Task: estimate the harmonic transition-state theory on RPBE//rev-vdW-DF2 result for CH₂NH₂* → CHNH₂* + H* on Al/Cu-terminated θ-CuAl₂(101).
Answer: log10(k_1/s⁻¹), forward step, T = 200 °C -0.7, log10(k_1/s⁻¹), forward step, T = 300 °C 1.6, log10(k_1/s⁻¹), forward step, T = 400 °C 3.3 and lg(k_rev/s⁻¹) at 300 °C, site-normalised, unit coverages 5.9

Task: estimate the RPBE on rescaled rev-vdW-DF2 geometries result for hydrogen in-diffusion at Mo(100) (1.3 H/nm², most stable surface site → most stable subsurface site within the top 2.15 Å) (remark: the same calculation in rev-vdW-DF2 missed its lab check).
Answer: ZPE-uncorrected overall barrier 1.36 eV

Task: estimate the r2SCAN result for interstitial chromium diffusion in bixbyite indium oxide (Ia3̄) (path: the lowest for long-range travel, charge +3) (remark: depends on the cell's size; a rival form or path lies close; the supercell may bias an open shell's anisotropy; not checked against measurements).
Answer: strain derivative of the migration barrier for biaxial strain in the (001) plane (tensile positive), minimum over orientations -260 meV/%, strain derivative of the migration barrier for biaxial strain in the (001) plane (tensile positive), maximum over orientations 97 meV/%, minimum strain derivative of the migration barrier over orientations, uniaxial stress along [110] (tensile strain positive) -135 meV/% and maximum strain derivative of the migration barrier over orientations, uniaxial stress along [110] (tensile strain positive) 145 meV/%

Q: What does RPBE//rev-vdW-DF2 give for SiHN(CH₃)₂* → SiN(CH₃)₂* + H* on the Ni/Si-terminated NiSi(010) surface (lattice parameters b < a < c)?
A: The forward barrier E_a,fwd, referenced to the adsorbed reactant is 0.35 eV.

Task: estimate the r²SCAN+rVV10 result for a freestanding Hf₀.₅Zr₀.₅O₂ membrane with (111) faces and 6 cation layers, derived from the polar oIII polymorph (Pca2_1) (polar axis c, Hf and Zr in alternate planes, with 1 × (OH⁻ added on the positive face and H⁺ added on the negative face), doped with 1 Sr for Hf and 1 O vacancy per 45 Å² cell, dopants in the outermost cation layer at the polarization's negative face) (remark: not checked against measurements; includes a lasting rearrangement of the host; sensitive to the arrangement of H).
Answer: ΔE_vac(doped) − ΔE_vac(undoped) with ΔE_vac taken as positive minus negative polar face 0.82 eV

Q: What does rev-vdW-DF2//r²SCAN+rVV10 give for O₃ on β-Si₃N₄(101̄0) with surface coverages of 4.5 NH₂/nm² and 4.5 NH/nm² (molecularly adsorbed at 0.76 per nm²) (remark: not checked against measurements; the gap nearly closes, so it's sensitive to the cell and method; at best metastable, as a reacted form is lower in r2SCAN+rVV10)?
A: The adsorption energy (negative if bound) is -0.79 eV.

Task: estimate the r²SCAN with semicore states result for a Zn atom (bonded to 4 O at 1.90 to 2.11 Å) in amorphous In-Ga-Zn-O (In:Ga:Zn = 1:1:2) (pristine, quenched model 7) (remark: such values missed their lab check; a learned potential made the glass).
Answer: QCC C_Q for Zn-67 28.6 MHz

Q: What does r²SCAN+rVV10 give for the reaction O-H* + SiH(NMe2)3 → O-SiH(NMe2)2* + HNMe2 (first ligand exchange) on hydroxylated monoclinic-phase HfO₂(1̄11) slab with 2.3 on-top OH, 2.3 bridging OH and 2.3 H₂O per nm² (in-plane supercell area 1.31 nm²)?
A: The new Si-O bond length in the product is 1.63 Å.

Q: What does r²SCAN-D4/SMD//B3LYP-D4 give for rupture of the Ta–O bond of TaO(OH)₂-OTaO(OH)₂ (a molecular model of Ta₂O₅) on attack by acetic acid in water (with 3 extra explicit water molecules and 1 M etchant, route where the new group first attaches to the metal) (remark: this method missed its lab check; includes the metal's uptake of water; the metal may hold too few waters; forms with a further bridge, which can be much lower, were left out)?
A: The G_rel of the reactant complex (RC) at 25 °C, with the infinitely separated reactants set to zero is -76.4 kJ mol⁻¹ and the Gibbs free energy of the third intermediate (bond intact, new non-water ligand on the metal) relative to the separated reactants at 25 °C is -57.7 kJ mol⁻¹.

Task: estimate the PBEsol result for the band of the antisymmetric Al-N stretch of NH bonded to three Al (9 modes per cell) on AlN(10-10), with one OH on each top Al and one H on each top N (0.9 nm² cell).
Answer: bond length averaged over the stretching bonds 1.893 Å

Task: estimate the TASK on r²SCAN geometries result for SiGe (F-43m) with V on 6.25% of the Si sites (1.5×10²¹ cm⁻³) (ordered alloy, periodic array of neutral dopants, at the undoped r2SCAN lattice, no spin-orbit coupling) (remark: not checked against measurements).
Answer: mean energy of the majority-spin V d level in the conduction band above the valence band edge 1.31 eV, majority-spin conduction-band V d level, bottom relative to E_VBM 1.06 eV, upper band edge of the majority-channel V d states in the conduction band relative to the VBM 1.51 eV, occupancy of the majority-spin V d-like state in the CB 0.0 % and V-projected weight of the spin-majority V d states in the conduction band 60 %

Task: estimate the RPBE//rev-vdW-DF2 result for the reaction Ru(cymene)(chd)* → Ru(cyclo[CH2CHCHCHCHCH])(cymene)* + H* on Ru(10-15) precovered with 5.9 CO per nm² (1.69 nm² cell, chd: 1,3-cyclohexadiene, cymene: p-cymene) (remark: the barrier may be too high, as the path starts above the reactants' lowest state; any barrier to entering the layer is left out).
Answer: E_a,app (from the gas-phase reactant) 1.87 eV

Task: estimate the r²SCAN on HSE06 geometries result for fluorine at the oxygen position neighboring magnesium at the hafnium position in HfZrO₄ (HZO) (Pc) (polar orthorhombic phase, Hf and Zr in alternate (001) planes, charge 0, spin 1/2, on the O site with 1 Hf and 2 Zr at a mean 2.11 Å, about C1 symmetry, nucleus: Zr with 7 O at 2.01 to 2.27 Å, 2.27 Å from the atom with the most spin) (remark: this charge is never the stable one; the isotropic part is numerically unsure by about 3 MHz; the isotropic part lacks core polarization; in a test radical the isotropic part was over 25% off the all-electron value).
Answer: a_iso(⁹¹Zr) 7.72 MHz

Task: estimate the r²SCAN+rVV10 result for the reaction O-SiH3* + Me2NNH2 → O-SiH2(NHNMe2)* + H2 (co-reactant's ligand exchange; following O-H* + SiH3(NiPr2) → O-SiH3* + HNiPr2; the grafted Si is bonded to one O of the surface) on α-cristobalite SiO₂(101) slab with 4.9 single Si–OH groups per square nanometer of surface (A_cell = 1.63 nm²) (remark: not checked against measurements).
Answer: pre-reaction adsorption energy (negative = energetically favorable) -0.95 eV, net energy change from isolated reactants to isolated products -0.86 eV, reaction energy from separated reactants to separated products at the most favorable site found -1.21 eV, reaction energy from isolated reactants to adsorbed products (before desorption) -0.96 eV and ΔE_des (gaseous product) 0.10 eV

Task: estimate the LAK on r²SCAN geometries result for a Ga atom (bonded to 4 O; 2.94 Å from the defect) at an O vacancy holding one H (charge +1; as H on metal; the missing O was bonded to 3 Ga; nearest metals Ga at 1.7 Å, Ga at 2.0 Å, Ga at 2.3 Å, Ga at 3.3 Å and In at 3.5 Å) in amorphous In-Ga mixed oxide with a molar In-to-Ga ratio of 1:1 (remark: such values missed their lab check; a learned potential made the glass; the sign means little, as η is near 1).
Answer: ⁷¹Ga C_Q 13.8 MHz

Q: What does r2SCAN give for Ti migration by the vacancy mechanism in TaN (P-62m) (on Ta's site, paired with a vacancy of Ta)?
A: The QTAIM charge of Ti in the ground-state configuration is 1.73 e, the m_Ti, lowest-energy state is 0 μ_B, the relaxation volume Ω_rel of the lowest-energy state is -5.7 Å³ and the shortest Ti-N distance in the lowest-energy state is 2.16 Å.

Q: What does HSE06-D3(BJ)//r²SCAN+rVV10 give for the reaction InCH3(g) → InCH3* (adsorption of a growth species) on bare AlSb(110) (in-plane supercell area 1.61 nm²) (remark: not checked against measurements)?
A: The adsorption energy E_ads (negative if bound) is -1.98 eV.

Q: What does PBEsol on HSE06 geometries give for chlorine at the oxygen position neighboring germanium at the aluminum position in α-alumina (R3̄c) (charge -1, spin 1/2, about C1 symmetry, nucleus: O with 3 Al at 1.78 to 1.88 Å, 2.84 Å from the atom with the most spin)?
A: The a_iso(¹⁷O) is -19.1 MHz, the anisotropic part b of the ¹⁷O hyperfine interaction (A∥ = a_iso + 2b) is -3.83 MHz, the electric quadrupole interaction constant eQV_zz/h of O-17 is 3.21 MHz and the integrated spin magnetization in the atom's Voronoi volume is 0.039 electrons.

Q: What does HSE06 ΔSCF on r²SCAN geometries give for titanium at the magnesium position neighboring the hydrogen interstitial in MgO (magnesium oxide) (Fm3̄m) (charge +1, atom: Ti with 1 H at 1.56 Å and 6 O at 2.08 to 2.10 Å, part of the defect) (remark: such values missed their lab check, which had only other elements)?
A: The Ti 2p core-level binding energy shift relative to substitutional Ti on the Mg site in charge state +2 is -2.35 eV.

Q: What does r²SCAN molecular dynamics give for one impact of a neutral 25 eV Ne atom on Br-terminated Si(100)-(2×1) (one Br per dimer atom) (θ = 0°, impact point 0.1 Å from the uppermost Si atom, impact parameter 0.77 Å to an Br at +2.1 Å and 0.10 Å to an Si at 0 Å relative to the top, T_s = 0 K, depth positive below the highest host atom, negative above) (remark: one trajectory, not a mean)?
A: The substrate kinetic energy E_k at 27.1 fs is 8.53 eV, the substrate kinetic energy E_k at 33.1 fs is 8.96 eV, the substrate kinetic energy E_k at 42.5 fs is 13.83 eV, the substrate kinetic energy E_k at 49.8 fs is 14.40 eV, the substrate kinetic energy E_k at 63.7 fs is 13.07 eV and the substrate kinetic energy E_k at 70.6 fs is 12.32 eV.

Task: estimate the r²SCAN+rVV10 result for N₂H₄ on β-Ga₂O₃(010) with a fluorinated surface of 2.9 terminal and 8.7 bridging F per nm² (molecularly adsorbed at 0.73 per nm²) (remark: not checked against measurements; the surface is metastable, as it has a lower form; a bond of the surface opens).
Answer: adsorption energy (negative if bound) -2.32 eV

Task: estimate the r²SCAN+rVV10 result for a shorted ferroelectric capacitor with P4mm PbZr₀.₅Ti₀.₅O₃(001) meeting the terminal Ir plane of IrAl(001) at both interfaces (16 cation planes thick, ending in (Zr,Ti)O2 below and PbO above, ordered alloy, CsCl-type IrAl strained to fit the film, abrupt single-domain model, polarized toward the top interface, at the interface that the polarization points away from) (remark: not checked against measurements; the electrode is strained by up to 5.7%).
Answer: interfacial Ti–Ir contact density (Ti in the film, Ir in the electrode) 12.6 per nm², minimum distance between Ti in the film and Ir in the electrode 3.14 Å and interatomic distance averaged over Ti(film)···Ir(electrode) contacts 3.14 Å

Task: estimate the r²SCAN on HSE06 geometries result for a substitutional aluminum atom neighboring a substitutional nitrogen atom in C (carbon) (Fd3̄m) (charge -1, spin 1/2, about Cs symmetry, nucleus: C with 4 C at 1.52 to 1.56 Å, 4.17 Å from the atom with the most spin, mean of 2 alike) (remark: in a test radical the isotropic part was over 25% off the all-electron value).
Answer: carbon-13 contact hyperfine coupling 14.0 MHz and ¹³C anisotropic hyperfine parameter b (A∥ = a + 2b) 0.88 MHz

Task: estimate the ωB97X-D3(BJ) result for gaseous Co(vtms)(CO)(NO)⁻ (doublet, anion of: carbonyl(nitrosyl)(vinyltrimethylsilane)cobalt).
Answer: Co Hirshfeld charge -0.01 e, Hirshfeld charge on the vinyltrimethylsilane ligand -0.38 e, Hirshfeld fragment charge of CO -0.23 e, Hirshfeld charge on NO -0.38 e, Hirshfeld N_α − N_β for the Co atom -0.99 and Hirshfeld spin population on the vinyltrimethylsilane ligand 0.37

Q: What does r2SCAN give for aluminum at the silicon position neighboring a silicon-site vacancy in 4H-silicon carbide (Si_h–Si_k site pair, M(q = -1) = 2 μ_B, M(q = -2) = 3 μ_B) (remark: the same atoms are lower as another defect; the spin is unsure; may be a broken-symmetry spin state; the pair isn't bound at some charges; such barriers missed their lab check, and real ones can be far lower)?
A: The classical barrier to electron trapping by the defect in charge state -1, from configuration-coordinate curves is 1.37 eV, the activation barrier for capture of an electron at charge -1, Marcus model is 1.39 eV, the E_b,p (classical, CC diagram, q = -2 before capture) is 1.55 eV and the Marcus hole-capture barrier, q = -2 is 1.37 eV.

Task: estimate the DD-PBE0 on HSE06 geometries result for hafnium at the zirconium position neighboring magnesium at the zirconium position in m-zirconia (charge -1, spin 1/2, about C1 symmetry, nucleus: Hf with 7 O at 2.05 to 2.23 Å, part of the defect, 2.23 Å from the atom with the most spin) (remark: this charge is never the stable one).
Answer: integrated spin magnetization in the atom's Voronoi volume -0.012 electrons

Task: estimate the PBEsol ΔSCF on r²SCAN geometries result for Cl on S's site next to Nb on W's site in 2H-WS2 (P63/mmc) (2H polytype, at the measured lattice, charge 0, atom: Nb with 5 S at 2.43 to 2.44 Å and 1 Cl at 2.50 Å, part of the defect) (remark: such values missed their lab check, which had only other elements).
Answer: Nb 3d core-level binding energy shift relative to substitutional Nb on the W site in charge state -1 0.67 eV

Q: What does optB88-vdW//rev-vdW-DF2 give for the reaction Co(tmeda)Cl2* + O* → Co(CH3N(CH3)CH2CHN(CH3)CH3)Cl2* + OH* on Co(0001) (tmeda: tetramethylethylenediamine) (remark: the same calculation in rev-vdW-DF2 missed its lab check; a bond is so stretched that an adsorbate may be little more than its pieces; the barrier may be far too high, as the path may not begin at the reactant's lowest pose; further bonds break past the saddle)?
A: The activation energy relative to the separately adsorbed reactants is 2.74 eV.

Task: estimate the optB86b-vdW on r²SCAN geometries result for V on Si's site in NiSi2 (Fm-3m) (rich limits set by the pure elements or spontaneous vacancies, ignoring other compounds) (remark: not checked against measurements).
Answer: V impurity formation energy in the Ni-rich limit, referenced to bulk V -0.14 eV and V impurity formation energy in the Si-rich limit, referenced to bulk V 0.35 eV

Q: What does r²SCAN+rVV10 give for the short-circuited TiN(111)/Pca2_1-Hf₀.₅Zr₀.₅O₂(001)/TiN(111) heterostructure with each electrode terminated by its Ti plane (8 cation planes thick, ordered alloy, rock-salt TiN strained to fit the film, abrupt single-domain model, polarization counted from cubic fluorite, with Mo in place of the metal of the electrode's first plane at its top interface, polarized toward the top interface, at the interface that the polarization points toward) (remark: not checked against measurements)?
A: The interfacial O–Mo contact density (O in the film, Mo in the electrode) is 10.1 per nm², the minimum distance between O in the film and Mo in the electrode is 2.05 Å, the interatomic distance averaged over O(film)···Mo(electrode) contacts is 2.19 Å, the interfacial Hf–Mo contact density (Hf in the film, Mo in the electrode) is 12.6 per nm², the minimum distance between Hf in the film and Mo in the electrode is 2.76 Å and the interatomic distance averaged over Hf(film)···Mo(electrode) contacts is 3.17 Å.

Q: What does r²SCAN ΔSCF on r²SCAN+rVV10 geometries give for a C atom (in C10H9Co2O4; bonded to C, and to 3 Ir of the surface) of reacted dicobalt hexacarbonyl tert-butylacetylene (split into C10H9Co2O4 (on Ir), 2 × CO (on Ir) and H (on Ir)) on pristine Ir(111) (adsorbed at an areal density of 0.63/nm²) (remark: not checked against measurements; other products may be lower)?
A: The core-level C 1s binding-energy shift (relative to C bonded to H, C and 2 Co in gaseous CCTBA, after adding the adsorbate-free surface's work function) is -0.52 eV, the initial-state part of the C 1s shift (relative to C bonded to H, C and 2 Co in gaseous CCTBA, after adding the adsorbate-free surface's work function) is 1.90 eV and the final-state (screening) part of the C 1s shift (relative to C bonded to H, C and 2 Co in gaseous CCTBA, after adding the adsorbate-free surface's work function) is -2.42 eV.

Q: What does r²SCAN ΔSCF on r²SCAN+rVV10 geometries give for an N atom (in C6H18N3Ti; bonded to 2 H and Ti) of the adsorbed product of the step N-Ti(NEtMe)3* + NH3 → N-Ti(NH2)(NEtMe)2* + HNEtMe (earlier: Ti(NEtMe)4 binds at N-H and loses NEtMe as HNEtMe) on fully NH-covered TiN(111), with NH on the N sites that continue the bulk lattice (adsorbed at an areal density of 1.08/nm²) (remark: not checked against measurements; an idealized termination; the product may have lower forms; the hole is probably overscreened in this small cell)?
A: The XPS chemical shift of N 1s vs. N bonded to 3 H in NH₃(g) (adsorbate-free surface work function added) is -5.44 eV and the final-state (FS) term of the N 1s CLS (ref. N bound to 3 H in NH₃ gas, adsorbate-free surface WF added) is -3.80 eV.